Computed values

According to transition-state theory on optB88-vdW//r²SCAN+rVV10, the reaction O-H* + MoCl5 → O-MoCl4* + HCl at a full inhibitor layer of butanethiol (bound by BuSH + OH* → C4H9S* + H2O; 3.3 per nm²) on a-HfO2 slab with 6.7 surface OH per nm² (1.19 nm² cell, gas at 10 Pa) (remark: not checked against measurements; from a constrained structure, not a true saddle; one patch of a glass that a learned potential made; the products lie above the transition state; with estimated vibrations) has a log10 of the net rate per site in s⁻¹ at 250 °C, for this reaction in the absence of competing ones of -2.5, a log10 of the net rate per site in s⁻¹ at 400 °C, for this reaction in the absence of competing ones of -1.9 and a log10 of the net rate per site in s⁻¹ at 550 °C, for this reaction in the absence of competing ones of -1.9. According to LAK on r²SCAN geometries, SiGe (F-43m) with a substitutional tin concentration of 1.5×10²¹ cm⁻³ (6.25% of the silicon sublattice) (ordered alloy, periodic array of neutral dopants, at the undoped r2SCAN lattice, no spin-orbit coupling) (remark: not checked against measurements) has a host-core-aligned shift of the valence band maximum (VBM) with doping of 0.074 eV, a VBM spectral weight of 96 %, a VBM weight on Sn of 6.7 %, a CBM energy of the doped crystal relative to the pristine CBM, after alignment at the host cores of 0.004 eV, a remaining spectral weight at the bottom of the conduction band of 98 % and a projection of the CBM state onto Sn of 4.1 %. According to transition-state theory on r²SCAN+rVV10, bis(tert-butylimido)bis(dimethylamido)molybdenum adsorbed on a full inhibitor layer of bis(dimethylamino)dimethylsilane (bound by SiMe2(NMe2)2 → SiC6H17N2* + ½ H2; 2.0 per nm²) on clean Mo(110) (1.54 nm² cell, gas at 10 Pa) (remark: not checked against measurements; with estimated vibrations) has a log10(θ) at adsorption-desorption equilibrium for the intact molecule, 250 °C, reactions ignored of -9.3. According to HSE06 (relaxed in HSE06), N on O's site in amorphous In-Ga oxide (In:Ga = 1:5) (at an O site originally bonded to Ga at 1.87 Å, Ga at 1.89 Å, In at 2.13 Å) (remark: a learned potential made the glass; not checked against measurements, and a related check on crystals missed; the RPA puts such levels lower in energy; one site in one model) has a (+1/-1) thermodynamic transition level below the conduction band edge of 1.15 eV. At the r²SCAN+rVV10 level, SiMe3(OH) adsorbed on α-quartz SiO2(0001) with 9.7 geminal silanols per nm² (coverage 0.70 per nm², intact) shows an energy cost of deforming the surface to its adsorbed geometry of 0.30 eV, a molecular deformation energy on adsorption of 0.03 eV, an adsorbate-surface interaction energy E_int at the adsorbed geometry of -1.09 eV and an adsorption energy contribution from nonlocal vdW correlation of -0.22 eV. According to r2SCAN, an O atom (bonded to 4 In; 2.95 Å from the defect) at an O vacancy (charge +2; the missing O was bonded to 2 In and 1 Ga; nearest metals In at 2.5 Å, In at 2.6 Å, Ga at 2.9 Å, Ga at 3.1 Å and In at 3.5 Å) in a-InGaO (In:Ga = 3:1) (remark: such values missed their lab check; a learned potential made the glass) has a NQCC C_Q for ¹⁷O of 2.15 MHz and a quadrupolar asymmetry parameter ηQ of 0.76. According to r2SCAN, Fe_Si in β-Si3N4 [P6_3/m, hexagonal] (net spin 4 μB at charge 0 and 5 μB at charge -1) (remark: the spin is unsure; may be a broken-symmetry spin state; such energies were too low in their lab check) has a photon energy of vertical emission on electron capture at charge 0, if radiative of 3.78 eV and a vertical photoionization energy for hole emission from charge state 0 of 1.21 eV. At the PBE0-D3(BJ) level, gaseous Bi(SiMe3)3 shows an electric dipole moment of 0.95 D, an energy of the highest occupied molecular orbital of -5.99 eV, a calculated ΔE_HOMO-LUMO of 5.61 eV, a zero-point correction of 879.0 kJ/mol, an absolute entropy at 298 K (standard state) of 698 J/(mol K) and a calculated harmonic wavenumber of the strongest IR absorption band of 840 cm⁻¹. At the r2SCAN level, F on O's site next to N on O's site in Si2N2O [Cmc21] (charge 0, atom: N with 2 Si at 1.62 Å, part of the defect) shows a N Bader charge q (ground state) of -2.23 e and a Bader charge difference Δq of N (defective minus pristine crystal) of 0.08 e. According to HSE06-D3(BJ) on r²SCAN+rVV10 geometries, an individual H atom on a suspended, defect-free hexagonal bilayer SiO2 membrane (at its deepest site) has a total magnetic moment of 1 μ_B and a calculated electronic bandgap at the Gamma point (periodic sheet, 84 atoms) of 6.22 eV. At the HSE06 level, V_O–N complex near the a-Al2O3/a-InGaZnO4 interface (5.1 Å into the amorphous Al2O3 from interface 2) (remark: one site in one model; includes a wider rearrangement of the stack; this method missed its lab check) shows a trap energy ET − EV for the +2/+1 transition, with respect to the a-InGaZnO4 valence band of 2.19 eV, a trap energy ET − EV for the +2/0 transition, with respect to the a-InGaZnO4 valence band of 2.20 eV and a trap energy ET − EV for the +1/0 transition, with respect to the a-InGaZnO4 valence band of 2.22 eV. At the LAK on r²SCAN geometries level, an O atom (bonded to 2 In and 1 Ga; 3.69 Å from the defect) at an O vacancy holding one H (charge -1; as H on metal; the missing O was bonded to 2 In, 1 Ga and 1 Zn; nearest metals In at 1.6 Å, In at 2.0 Å, Zn at 2.2 Å, Ga at 3.3 Å and Ga at 3.4 Å) in glassy InGaZnO4 (remark: such values missed their lab check; a learned potential made the glass; metals trap two of the electrons, and in HSE06 such forms are almost never as stable as charge +1; the sign means little, as η is near 1) shows a NQCC C_Q for ¹⁷O of -3.68 MHz. At the B2GP-PLYP-D3(BJ)//ωB97X-D3(BJ) level, the gas-phase electron-impact dissociative ionization PtO(OH)2 + e⁻ → OH⁺ + PtO(OH) + 2e⁻ (remark: not checked against measurements; spin-contaminated) shows an Eth (thermochemical, 0 K) of 15.58 eV. According to RPBE//rev-vdW-DF2, splitting of an adsorbed CO species into atomic C and atomic O, both adsorbed on Pt(111) (remark: not checked against measurements) has an energy change of the surface reaction, each species adsorbed on its own of 2.13 eV. According to ωB97M-V//ωB97X-D3(BJ), H atom loss from the rearranged gas-phase NiPr2⁺ ion to give (CH3)2CHNC(CH3)2⁺ (parent molecule: diisopropylaminyl radical) (remark: not checked against measurements) has an E_diss at 0 K of 4.21 eV. At the B3LYP-D4/C-PCM with 12 explicit outer waters level, [Co(C3H10N2)(H2O)4]²⁺ dissolved in water (octahedral, quartet, ligand bound by 2 amine N; ligand, in any protonation state: 1,3-diaminopropane) shows an average distance from cobalt to the coordinated amino nitrogen of 2.131 Å, a mean Co–O(H2O) bond length of 2.179 Å, a number of hydrogen bonds accepted from the solute by outer-shell water molecules of 9 and a number of hydrogen bonds donated to the solute by outer-shell water molecules of 3.